{"compound": "an extra Ga atom in amorphous TaC", "system": "relaxed from the largest voids, mean over sites", "method": "r²SCAN", "remark": "a learned potential made the glass", "Bader charge of Ga (at rest) [e]": 0.33, "Bader volume of Ga (at rest) [Å³]": 13.7, "magnetic moment of Ga (at rest) [μB]": 0, "distance from Ga to its nearest atom (at rest) [Å]": 2.10}
{"compound": "hydrogen-terminated Si0.5Ge0.5 (100)-(2×1) with singly capped dimer atoms, modified by adding 3.3 × 10¹⁴ cm⁻² of HF", "system": "recoil ejection of H from the surface, kick along the outward normal to the H atom, which has 1 H-Ge bond to the surface and lies 1.79 Å below the highest atom, 1.22 nm² cell at 0 K", "method": "RPBE on r2SCAN geometries", "remark": "not checked against measurements", "frozen-atom removal energy (to take neutral H far away with every atom frozen) [eV]": 2.97}
{"compound": "amorphous Y2Si2O7", "system": "one Ne atom, at one cell's lowest site, centred 2.57 Å from the nearest atom of the undisturbed glass, closest contact Ne to O 2.63 Å, at rest", "method": "r2SCAN+rVV10", "remark": "a learned potential made the glass", "harmonic wavenumber of the guest with the glass held still (highest mode) [cm-1]": 150, "harmonic wavenumber of the guest with the glass held still (2nd highest mode) [cm-1]": 140, "harmonic wavenumber of the guest with the glass held still (3rd highest mode) [cm-1]": 50}
{"compound": "a-InGaZnO4 cooled at a rate of 270 × 10¹² K/s", "system": "H atom (neighbours In at 1.79 Å (which has 5 O), Zn at 1.96 Å (3 O); nearest O at 2.50 and 2.74 Å) at an O vacancy holding one H (charge 0; as H on metal; the missing O was bonded to 2 In and 1 Ga; nearest metals Ga at 1.9 Å, In at 2.3 Å, Zn at 2.7 Å, In at 2.7 Å and In at 3.6 Å)", "method": "LAK on r2SCAN geometries", "remark": "not checked against measurements; a learned potential made the glass; it may ionize in a larger cell; this form is never the stable one in HSE06", "isotropic ¹H hyperfine coupling [MHz]": 55.3, "principal ¹H hyperfine value (smallest in size) [MHz]": 51.5, "principal ¹H hyperfine value (middle in size) [MHz]": 52.1, "principal ¹H hyperfine value (largest in size) [MHz]": 62.2}
{"compound": "a 6-atom Nb cluster on bare monoclinic HfO2(-111)", "system": "lowest form found, unreacted with the surface", "method": "r2SCAN+rVV10", "remark": "this method missed its lab check; rests on an intact structure that is metastable against reacting with the surface", "binding energy per atom against isolated adatoms (positive if bound) [eV]": 2.17, "energy to detach one atom as an isolated adatom [eV]": 2.74}
{"compound": "a-InZnO (In:Zn = 1:3)", "system": "O atom (bonded to 1 In and 3 Zn at 2.00 to 2.08 Å), defect-free, quenched sample 7", "method": "r²SCAN", "remark": "such values missed their lab check; a learned potential made the glass; the sign means little, as η is near 1", "quadrupole coupling C_Q of ¹⁷O [MHz]": -1.75, "field-gradient asymmetry η": 0.96}
{"compound": "cubic BAs", "space_group": "F-43m", "system": "Bi on B's site, in its lowest form at each charge", "method": "HSE", "remark": "not checked against measurements", "change in formation energy at a hydrostatic volume change of -1.5% (charge +1, Fermi level at the valence band top) [meV]": 394, "change in formation energy at a hydrostatic volume change of +1.5% (charge +1, Fermi level at the valence band top) [meV]": -383, "change in formation energy at -2% biaxial strain in the (001) plane in the most favourable orientation (charge +1, Fermi level at the valence band top) [meV]": 898, "change in formation energy at +2% biaxial strain in the (001) plane in the most favourable orientation (charge +1, Fermi level at the valence band top) [meV]": -595, "change in formation energy at -1% strain under uniaxial stress along [110] in the most favourable orientation (charge +1, Fermi level at the valence band top) [meV]": 256, "change in formation energy at +1% strain under uniaxial stress along [110] in the most favourable orientation (charge +1, Fermi level at the valence band top) [meV]": -155}
{"compound": "a-InGaO (In:Ga = 1:5)", "system": "Ga atom (bonded to 6 O at 1.93 to 2.04 Å), defect-free, quenched sample 7", "method": "HSE06 on r2SCAN geometries", "remark": "such values missed their lab check; a learned potential made the glass", "quadrupole coupling C_Q of ⁷¹Ga [MHz]": -4.1}
{"compound": "CO2 on the bare tantalum (110) surface", "system": "coverage 0.81 per nm², intact", "method": "rev-vdW-DF2", "remark": "the same calculation in r2SCAN+rVV10 missed its lab check; at best metastable, as a reacted form is lower in r2SCAN+rVV10", "adsorption energy (negative if bound) [eV]": -2.33}
{"compound": "crystalline Er(iPr-guan)3", "system": "molecular crystal, space group P-1, 2 formula units per primitive cell", "method": "r2SCAN-D4//rev-vdW-DF2", "remark": "the same calculation in rev-vdW-DF2 missed its lab check on differences between like compounds; melting and decomposition are ignored; this method overstates metal-organics' vapor pressures, on average over tenfold", "log10 of the vapor pressure in Pa (25 °C)": -4.1, "log10 of the vapor pressure in Pa (150 °C)": 2.5, "log10 of the vapor pressure in Pa (200 °C)": 4.2, "log10 of the vapor pressure in Pa (250 °C)": 5.5, "sublimation temperature at a vapor pressure of 1 Torr [K]": 413}
{"compound": "sinoite (Si2N2O)", "system": "(B(Si) + N(O)) complex, charge -1, spin 1/2, about C1 symmetry, nucleus: B with 4 N at 1.51 to 1.60 Å, part of the defect, 1.51 Å from the atom with the most spin", "method": "DD-PBE0 on HSE06 geometries", "isotropic ¹¹B hyperfine coupling a [MHz]": -24.2, "axial ¹¹B hyperfine coupling b (A∥ = a + 2b) [MHz]": 3.06, "quadrupole coupling eQVzz/h of ¹¹B [MHz]": -0.56, "net spin on the atom (in its Voronoi cell) [electrons]": -0.011}
{"compound": "zinc-blende GaAs", "space_group": "F-43m", "system": "As on Ga's site next to a vacancy of Ga, net spin 1 μB at charge 0 and 0 μB at charge -1", "method": "r²SCAN", "remark": "depends on the cell's size; such barriers missed their lab check, and real ones can be far lower", "Marcus capture barrier (electron capture at charge 0) [eV]": 1.38, "Marcus capture barrier (hole capture at charge -1) [eV]": 0.04}
{"compound": "the reaction HI* → H* + I* on Rh(111) precovered with 11.9 F per nm²", "system": "1.01 nm² cell", "method": "harmonic transition-state theory on rev-vdW-DF2", "remark": "this method missed its lab check on clean surfaces' barriers; an adsorbed state may be short-lived; no saddle, as the path falls straight to the products", "log10 of the forward rate constant in s⁻¹ (200 °C)": 11.6, "log10 of the forward rate constant in s⁻¹ (300 °C)": 11.6, "log10 of the forward rate constant in s⁻¹ (400 °C)": 11.7}
{"compound": "wurtzite GaN", "space_group": "P63mc", "system": "Ir(Ga) center, charge -1, spin 3/2, about C3v symmetry, nucleus: Ir with 4 N at 2.11 to 2.14 Å, part of the defect and with the most spin", "method": "DD-PBE0 on HSE06 geometries", "remark": "transition-metal guests' couplings missed their lab check; much of the isotropic part may be the PAW potential's error; the PAW potential made test molecules' isotropic parts too large; the orbital term is left out, and may be large; the isotropic part lacks core polarization", "isotropic ¹⁹³Ir hyperfine coupling a [MHz]": -63.6}
{"compound": "HCOOH* dissociation to HCOO* + H* on C2H5/Ru(10-15) with 5.9 C2H5 species/nm²", "system": "1.35 nm² cell", "method": "harmonic transition-state theory on r2SCAN+rVV10//rev-vdW-DF2", "remark": "the same calculation in rev-vdW-DF2 missed its lab check on clean surfaces' barriers; the layer rearranges into a higher form than its reference, and a lower one may exist; the layer has a lower arrangement that the search missed; the search may have missed a lower arrangement of the layer", "log10 of the forward rate constant in s⁻¹ (200 °C)": 12.0, "log10 of the forward rate constant in s⁻¹ (300 °C)": 12.2, "log10 of the forward rate constant in s⁻¹ (400 °C)": 12.3}
{"compound": "2-atom Ir cluster on bare C54-TiSi2(001)", "system": "lowest form found, including any reaction with the surface", "method": "GGA-PBEsol", "remark": "the same calculation in r2SCAN+rVV10 missed its lab check; may include a change of the surface itself; it reacts with the surface, and a lower structure may well be missing; the thin slab distorts; the surface is metastable, as it has a lower form", "binding energy per atom against isolated adatoms (positive if bound) [eV]": -0.03}
{"compound": "c-BN", "system": "O(i) center, neutral", "method": "r2SCAN + T-matrix", "remark": "not checked against measurements", "lowest resonant phonon-scattering frequency (sharp or broad, from the scattering phase shifts) [THz]": 7.8}
{"compound": "gas-phase formation of ZrCl3F and SiClF3 from ZrCl4 and SiF4 via ligand exchange", "method": "ωB97M-V//ωB97X-D3(BJ)", "Eckart tunneling factor at the highest transition state (100 °C)": 1, "Eckart tunneling factor at the highest transition state (200 °C)": 1, "Eckart tunneling factor at the highest transition state (300 °C)": 1, "Eckart tunneling factor at the highest transition state (400 °C)": 1}
{"compound": "clean NiAl(110)", "system": "ordered monolayer of the amine C8H19N (R-NH2 → RNH2*, R = octyl), 4.33 molecules per nm², 1 per cell", "method": "rev-vdW-DF2", "remark": "this kind of calculation missed its lab check; such tilts were far too large", "tilt of the tails from the surface normal [degrees]": 34}
{"compound": "a-SiO2 with Si-CH3 species at an areal density of 4.1 nm⁻²", "system": "etch step (*O)2Si(CH3)2 + H2O(g) → (*O)2Si(CH3)(OH) + CH4(g) (H2O replacing CH3), at the Si that starts bonded to O at 1.64, O at 1.65, C at 1.84 and C at 1.85 Å, whose 1.85 Å bond breaks, 1.45 nm² cell", "method": "transition-state theory on rev-vdW-DF2//r2SCAN+rVV10", "remark": "r2SCAN+rVV10 missed its lab check on barriers; may include the release of crowding strain; one patch of a glass that a learned potential made; one site of one small amorphous model", "log10 of the rate constant of crossing the barrier in s⁻¹ (from the adsorbed state, 25 °C)": -24.0, "log10 of the rate constant of crossing the barrier in s⁻¹ (from the adsorbed state, 250 °C)": -9.0, "log10 of the rate constant of crossing the barrier in s⁻¹ (from the adsorbed state, 600 °C)": -1.0}
{"compound": "amorphous In-Ga-Zn oxide (In:Ga:Zn = 1:4:1)", "system": "O atom (bonded to 1 In and 2 Ga at 1.85 to 2.13 Å), defect-free, quenched sample 3", "method": "r²SCAN", "remark": "such values missed their lab check; a learned potential made the glass", "quadrupole coupling C_Q of ¹⁷O [MHz]": 4.96, "field-gradient asymmetry η": 0.46}
{"compound": "Ca-substituted InP (F-43m, 3.12% Ca occupancy on the In site, 6.1×10²⁰ cm⁻³)", "system": "periodic array of neutral dopants, at the undoped r2SCAN+rVV10 lattice", "method": "r²SCAN", "remark": "the same calculation in HSE06 missed its lab check", "change from spin-orbit coupling in the optical effective mass (undoped host with as many holes in rigid bands) [%]": 7}
{"compound": "diffusion of the pair of substitutional Al and a vacancy on Ta sites along the (10-13) twin boundary in WC-type TaN", "method": "GGA-PBEsol", "remark": "not checked against measurements; not relaxed in its magnetic state", "migration barrier in the easiest direction minus the bulk's [eV]": -0.88, "migration barrier in the easiest direction minus the bulk's, plus the segregation energy [eV]": -3.79}
{"compound": "CO adsorbed on Ir(211) precovered with 9.1 CO per nm²", "system": "1.09 nm² cell", "method": "RPBE//rev-vdW-DF2", "remark": "the same calculation in rev-vdW-DF2 missed its lab check on clean surfaces", "adsorption energy (negative if bound) [eV]": -0.88, "change in adsorption energy from the clean surface (positive if weaker) [eV]": 1.26}
{"compound": "Gd-substituted polar orthorhombic HfO2 with Gd on 6.25% of cation sites and 1.56% of the O sites vacant to compensate it", "system": "clamped to the polar phase's (001) plane at +2% biaxial strain, in its own lowest orientation, one quasi-random Hf30Gd2O63 cell", "method": "r²SCAN", "remark": "not checked against measurements", "shortest edge of the pseudocubic cell [Å]": 4.999, "middle edge of the pseudocubic cell [Å]": 5.150, "longest edge of the pseudocubic cell [Å]": 5.372}
{"compound": "HCl_ad → Cl_ad + H_ad on WSi2(112) (tetragonal, Si termination, preadsorbed F at 12.1 nm⁻²)", "system": "1.24 nm² cell", "method": "harmonic transition-state theory on r2SCAN+rVV10//rev-vdW-DF2", "remark": "the same calculation in rev-vdW-DF2 missed its lab check on clean surfaces' barriers; the surface itself rearranges; the layer has a lower arrangement that the search missed; the layer rearranges into a higher form than its reference, and a lower one may exist; the search may have missed a lower arrangement of the layer; may include a further rebuilding of the surface; the saddle is mainly another motion than the bond's breaking", "log10 of the forward rate constant in s⁻¹ (200 °C)": 1.9, "log10 of the forward rate constant in s⁻¹ (300 °C)": 3.6, "log10 of the forward rate constant in s⁻¹ (400 °C)": 4.8}
{"compound": "splitting of surface-bound AlH(CH3)2 into adsorbed Al(CH3)2 and one hydrogen adatom on the aluminum-terminated (110) face of Al3Ta precovered with 8.6 chlorine atoms per square nanometer", "system": "1.4 nm² cell", "method": "RPBE//rev-vdW-DF2", "remark": "the layer has a lower arrangement that the search missed; the surface itself rearranges; counts from the reactant's rearranged layer; may include a further rebuilding of the surface; the barrier may be too low, as DFT didn't follow the whole path; it binds differently on the clean surface", "energy of the transition state less that on the clean surface, both relative to the gas [eV]": 0.98}
{"compound": "Si4O5N2 on Si(001)", "system": "Si atom (bonded to 2 N at 1.84 to 1.85 Å and 2 Si at 2.35 to 2.54 Å; 1.5 Å from the defect's centre; 1.4 Å into the amorphous Si4O5N2 from the interface) at an N vacancy (charge +1; 1.6 Å into the amorphous Si4O5N2 from the interface) in a stack", "method": "HSE06 ΔSCF", "remark": "atoms' shifts narrowly missed their lab check; one small model of the interface; the frozen core made Si's shifts 12% too large in test molecules", "core-level Si 2p binding-energy shift (relative to the same atom without the defect) [eV]": 0.04}
{"compound": "amorphous indium gallium zinc oxide with an atomic ratio of In:Ga:Zn = 1:1:2", "system": "Zn atom (bonded to 4 O at 1.90 to 2.13 Å), defect-free, quenched sample 8", "method": "r²SCAN", "remark": "such values missed their lab check; a learned potential made the glass", "quadrupole coupling C_Q of ⁶⁷Zn [MHz]": 30.0, "field-gradient asymmetry η": 0.59}
{"compound": "gaseous GeMe4", "system": "name: tetramethylgermane", "method": "binary-encounter-Bethe (BEB) theory on Hartree-Fock orbitals with an ωB97M-V threshold", "remark": "this method missed its lab check", "peak total electron-impact ionization cross section [Å²]": 15.8}
{"compound": "cristobalite-like GeSe2", "space_group": "I-42d", "system": "Re(Ge) center", "method": "HSE", "remark": "this charge state isn't settled", "distance from the Re atom to its nearest neighbour, Se (charge +1) [Å]": 2.30, "displacement of the Re atom from the lattice site (charge +1) [Å]": 0.02, "distance from the Re atom to its nearest neighbour, Se (charge 0) [Å]": 2.33, "displacement of the Re atom from the lattice site (charge 0) [Å]": 0.02, "distance from the Re atom to its nearest neighbour, Se (charge -2) [Å]": 2.33, "displacement of the Re atom from the lattice site (charge -2) [Å]": 0.45}
{"compound": "HfSiO4", "space_group": "I41/amd", "system": "Y on Hf's site next to Y on Hf's site, charge 0, spin 1, about C2h symmetry, nucleus: O with 1 Si at 1.68 Å and 2 Y at 2.35 to 2.45 Å, with the most spin, mean of 2 alike", "method": "r2SCAN on HSE06 geometries", "remark": "in a test radical the isotropic part was over 25% off the all-electron value", "isotropic ¹⁷O hyperfine coupling a [MHz]": -34.1, "axial ¹⁷O hyperfine coupling b (A∥ = a + 2b) [MHz]": -45.2}